First-principles data

amorphous In-Ga-Zn oxide (In:Ga:Zn = 1:4:1), O atom (bonded to 3 Ga; 2.29 Å from the defect) at interstitial H (charge +1; as a hydroxyl; nearest metals Ga at 2.4 Å, Ga at 2.4 Å, Ga at 2.8 Å, Zn at 2.9 Å and Ga at 3.0 Å) | r2SCAN (remark: not checked against measurements; a learned potential made the glass; without the cell's charged background, about 0.2 eV higher per unit of positive charge; with the core hole its sign may differ) | initial-state O 1s binding-energy shift (relative to its element's mean in the defect-free film): -0.28 eV | initial-state O 1s binding-energy shift (relative to the same atom without the defect): 0.07 eV
amorphous In-Ga-Zn oxide (In:Ga:Zn = 2:1:2), O atom (bonded to 2 In, 1 Ga and 1 Zn; 3.69 Å from the defect) at interstitial H (charge -1; as a hydroxyl; nearest metals Zn at 2.6 Å, In at 2.6 Å, In at 2.9 Å, In at 2.9 Å and In at 3.0 Å) | HSE06 on r2SCAN geometries (remark: such values missed their lab check; a learned potential made the glass; it may ionize in a larger cell; metals trap two of the electrons, and in HSE06 such forms are almost never as stable as charge +1) | quadrupole coupling C_Q of ¹⁷O: 1.17 MHz
amorphous Ga-Zn oxide (Ga:Zn = 1:1), Zn atom (neighbours O at 1.96, 1.99 and 2.10 Å; H at 1.57 Å; nearest metal Zn at 2.59 Å; 1.57 Å from the defect) at interstitial H (charge -1; as H on metal; nearest metals Zn at 1.6 Å, Zn at 2.0 Å, Zn at 3.2 Å, Ga at 3.2 Å and Zn at 3.5 Å) | r2SCAN ΔSCF (remark: not checked against measurements; a learned potential made the glass; usually not the lowest form at this charge; without the cell's charged background, about 0.2 eV higher per unit of positive charge) | core-level Zn 2p binding-energy shift (relative to its element's mean in the defect-free film): -0.09 eV
α-cristobalite SiO$_{2}$(101) with a single-silanol density of 4.9 nm⁻², band of the Hf-O stretch of OH bonded to Al and Hf (mixed with the Al-O stretch of OH bonded to Al and Hf; one mode per cell) at the reacting site after the step Hf-O-H* + AlMe3 → Hf-O-AlMe2* + CH4 (earlier: HfCl4 binds at O-H and loses Cl as HCl, then H2O replaces the grafted group's Cl with OH, releasing HCl (three times)), 1.6 nm² surface cell | rev-vdW-DF2 (remark: the product may have lower forms) | mean length of the stretching bonds: 2.078 Å